| formula | system | functional | d<sub>min</sub>(Rh-N) to the leaving ligand in the reactant [Å] | longest Rh-N contact to the leaving ligand before dissociation, in the reactant [Å] | sum of Wiberg-Mayer bond orders to the leaving ligand | net Bader charge on the leaving group in the reactant [e] | electronic dissociation energy with fragments kept at their geometries in the reactant [kJ mol⁻¹] |
|---|---|---|---|---|---|---|---|
| gas-phase reaction Rh(iPr-amd)(C2H4)2 → Rh(C2H4)2 + iPr-amd | iPr-amd: N,N'-diisopropylacetamidinato | PBE0-D3(BJ) | 2.085 | 2.090 | 0.82 | -0.45 | 410 |
| gas-phase reaction Rh(iPr-amd)(cod) → Rh(cod) + iPr-amd | cod: 1,5-cyclooctadiene, iPr-amd: N,N'-diisopropylacetamidinato | PBE0-D3(BJ) | 2.082 | 2.094 | 0.82 | -0.47 | 421 |